First-principles data

With r2SCAN, we obtain for YCu2GaAl (Imm2) an interband imaginary permittivity ε″ at 0.5 eV of 48, an interband imaginary permittivity ε″ at 0.75 eV of 39, an interband imaginary permittivity ε″ at 1 eV of 30, an interband imaginary permittivity ε″ at 1.25 eV of 22, an interband imaginary permittivity ε″ at 1.5 eV of 16 and an interband imaginary permittivity ε″ at 2 eV of 7.7.
With r2SCAN, we obtain for Rh8Ba3B6 (Fmmm, #69) an interband imaginary permittivity ε″ at 0.5 eV of 25, an interband imaginary permittivity ε″ at 0.75 eV of 27, an interband imaginary permittivity ε″ at 1 eV of 30, an interband imaginary permittivity ε″ at 1.25 eV of 25, an interband imaginary permittivity ε″ at 1.5 eV of 18 and an interband imaginary permittivity ε″ at 2 eV of 18.
With r2SCAN, we obtain for Fe4ZnGaC2 (P-6m2) an interband imaginary permittivity ε″ at 3 eV of 13 and an interband imaginary permittivity ε″ at 5 eV of 16.
Calculations on Al4LaBa (F-43m, #216) with r2SCAN yield an interband imaginary permittivity ε″ at 3 eV of 14 and an interband imaginary permittivity ε″ at 5 eV of 5.7.
Calculations on TaTi3C2N2 (R-3m, #166) with r2SCAN yield an interband imaginary permittivity ε″ at 0.5 eV of 23, an interband imaginary permittivity ε″ at 0.75 eV of 15, an interband imaginary permittivity ε″ at 1 eV of 11, an interband imaginary permittivity ε″ at 1.25 eV of 5.9, an interband imaginary permittivity ε″ at 1.5 eV of 4.0 and an interband imaginary permittivity ε″ at 2 eV of 5.0.
Calculations on GaAu7Ba2 (P-4m2, #115) with r2SCAN yield an interband imaginary permittivity ε″ at 0.5 eV of 56, an interband imaginary permittivity ε″ at 0.75 eV of 24, an interband imaginary permittivity ε″ at 1 eV of 34, an interband imaginary permittivity ε″ at 1.25 eV of 27, an interband imaginary permittivity ε″ at 1.5 eV of 23 and an interband imaginary permittivity ε″ at 2 eV of 17.
Calculations on Sr2Ni4Sb3As (P-4m2) with r2SCAN yield an interband imaginary permittivity ε″ at 0.5 eV of 67, an interband imaginary permittivity ε″ at 0.75 eV of 43, an interband imaginary permittivity ε″ at 1 eV of 25, an interband imaginary permittivity ε″ at 1.25 eV of 16, an interband imaginary permittivity ε″ at 1.5 eV of 12 and an interband imaginary permittivity ε″ at 2 eV of 8.5.
With r2SCAN, we obtain for MgCu2-type Fe2Y an interband imaginary permittivity ε″ at 3 eV of 14 and an interband imaginary permittivity ε″ at 5 eV of 6.3.
With r2SCAN, we obtain for Ru3BaGe6 (Cmcm, #63) an interband imaginary permittivity ε″ at 3 eV of 16 and an interband imaginary permittivity ε″ at 5 eV of 11.
Calculations on Ag2SnBi (Pbcm) with r2SCAN+rVV10 yield an interband imaginary permittivity ε″ at 3 eV of 6.6 and an interband imaginary permittivity ε″ at 5 eV of 4.3.
Calculations on Ag4In3 (I4/mmm) with r2SCAN yield an interband imaginary permittivity ε″ at 3 eV of 7.8 and an interband imaginary permittivity ε″ at 5 eV of 2.0.
Calculations on Pt5Y4Ca (P4/mmm, #123) with r2SCAN yield an interband imaginary permittivity ε″ at 3 eV of 5.6 and an interband imaginary permittivity ε″ at 5 eV of 11.
With r2SCAN, we obtain for TiZr2C3 (P-3m1, #164) an interband imaginary permittivity ε″ at 3 eV of 13 and an interband imaginary permittivity ε″ at 5 eV of 9.8.
With r2SCAN, we obtain for RhBa (Pnma, #62) an interband imaginary permittivity ε″ at 3 eV of 13 and an interband imaginary permittivity ε″ at 5 eV of 4.3.
Calculations on BaPd3In (Imma) with r2SCAN yield an interband imaginary permittivity ε″ at 0.5 eV of 42, an interband imaginary permittivity ε″ at 0.75 eV of 31, an interband imaginary permittivity ε″ at 1 eV of 18, an interband imaginary permittivity ε″ at 1.25 eV of 16, an interband imaginary permittivity ε″ at 1.5 eV of 16 and an interband imaginary permittivity ε″ at 2 eV of 20.
Calculations on Sn3RhY (I4mm, #107) with r2SCAN yield an interband imaginary permittivity ε″ at 0.5 eV of 32, an interband imaginary permittivity ε″ at 0.75 eV of 49, an interband imaginary permittivity ε″ at 1 eV of 33, an interband imaginary permittivity ε″ at 1.25 eV of 38, an interband imaginary permittivity ε″ at 1.5 eV of 37 and an interband imaginary permittivity ε″ at 2 eV of 25.
Calculations on InRh4Mg2Sc (P4/mmm, #123) with r2SCAN yield an interband imaginary permittivity ε″ at 3 eV of 10 and an interband imaginary permittivity ε″ at 5 eV of 9.8.
Calculations on PbCs2As2S6 (P-3m1, #164) with r2SCAN+rVV10 yield an interband imaginary permittivity ε″ at 0.5 eV of 0.07, an interband imaginary permittivity ε″ at 0.75 eV of 0.88, an interband imaginary permittivity ε″ at 1 eV of 3.0, an interband imaginary permittivity ε″ at 1.25 eV of 3.9, an interband imaginary permittivity ε″ at 1.5 eV of 4.6 and an interband imaginary permittivity ε″ at 2 eV of 4.1.
With r2SCAN, we obtain for YNiGaAl3 (Cmcm) an interband imaginary permittivity ε″ at 0.5 eV of 68, an interband imaginary permittivity ε″ at 0.75 eV of 41, an interband imaginary permittivity ε″ at 1 eV of 33, an interband imaginary permittivity ε″ at 1.25 eV of 31, an interband imaginary permittivity ε″ at 1.5 eV of 29 and an interband imaginary permittivity ε″ at 2 eV of 23.
With r2SCAN, we obtain for AuPdZrHf (P4mm, #99) an interband imaginary permittivity ε″ at 0.5 eV of 19, an interband imaginary permittivity ε″ at 0.75 eV of 39, an interband imaginary permittivity ε″ at 1 eV of 41, an interband imaginary permittivity ε″ at 1.25 eV of 30, an interband imaginary permittivity ε″ at 1.5 eV of 26 and an interband imaginary permittivity ε″ at 2 eV of 14.
With r2SCAN, we obtain for Ni9Ge2Si (P4/mmm) an interband imaginary permittivity ε″ at 0.5 eV of 22, an interband imaginary permittivity ε″ at 0.75 eV of 38, an interband imaginary permittivity ε″ at 1 eV of 67, an interband imaginary permittivity ε″ at 1.25 eV of 83, an interband imaginary permittivity ε″ at 1.5 eV of 56 and an interband imaginary permittivity ε″ at 2 eV of 29.
With r2SCAN, we obtain for TiNb2Ga2 (P4/mbm) an interband imaginary permittivity ε″ at 3 eV of 16 and an interband imaginary permittivity ε″ at 5 eV of 11.
Calculations on TiSc8 (I4/mmm, #139) with r2SCAN yield an interband imaginary permittivity ε″ at 3 eV of 10 and an interband imaginary permittivity ε″ at 5 eV of 3.0.
With r2SCAN, we obtain for RhBaP (Cmce, #64) an interband imaginary permittivity ε″ at 3 eV of 6.0 and an interband imaginary permittivity ε″ at 5 eV of 5.2.
With r2SCAN+rVV10, we obtain for La6SbAs3Se2 (C2/m, #12) an interband imaginary permittivity ε″ at 3 eV of 7.0 and an interband imaginary permittivity ε″ at 5 eV of 7.7.
With r2SCAN, we obtain for AlGa3Ir4 (P4/mmm, #123) an interband imaginary permittivity ε″ at 3 eV of 14 and an interband imaginary permittivity ε″ at 5 eV of 7.2.
With r2SCAN, we obtain for InCu4 (I4/m, #87) an interband imaginary permittivity ε″ at 3 eV of 11 and an interband imaginary permittivity ε″ at 5 eV of 6.1.
With r2SCAN, we obtain for CrB-type SrGe (Cmcm, #63) an interband imaginary permittivity ε″ at 3 eV of 13 and an interband imaginary permittivity ε″ at 5 eV of 5.7.
Calculations on CoAsTe (Pmn21, #31) with r2SCAN yield an interband imaginary permittivity ε″ at 0.5 eV of 0.36, an interband imaginary permittivity ε″ at 0.75 eV of 0.67, an interband imaginary permittivity ε″ at 1 eV of 3.6, an interband imaginary permittivity ε″ at 1.25 eV of 14, an interband imaginary permittivity ε″ at 1.5 eV of 19 and an interband imaginary permittivity ε″ at 2 eV of 23.
Calculations on GaTi4Si (P4/mcc, #124) with r2SCAN yield an interband imaginary permittivity ε″ at 0.5 eV of 55, an interband imaginary permittivity ε″ at 0.75 eV of 42, an interband imaginary permittivity ε″ at 1 eV of 30, an interband imaginary permittivity ε″ at 1.25 eV of 25, an interband imaginary permittivity ε″ at 1.5 eV of 22 and an interband imaginary permittivity ε″ at 2 eV of 21.
Calculations on Au2MgSb (P4/mmm, #123) with r2SCAN yield an interband imaginary permittivity ε″ at 3 eV of 20 and an interband imaginary permittivity ε″ at 5 eV of 5.2.
With r2SCAN, we obtain for Au3RuSc4 (P4/mmm, #123) an interband imaginary permittivity ε″ at 0.5 eV of 56, an interband imaginary permittivity ε″ at 0.75 eV of 20, an interband imaginary permittivity ε″ at 1 eV of 14, an interband imaginary permittivity ε″ at 1.25 eV of 19, an interband imaginary permittivity ε″ at 1.5 eV of 12 and an interband imaginary permittivity ε″ at 2 eV of 9.7.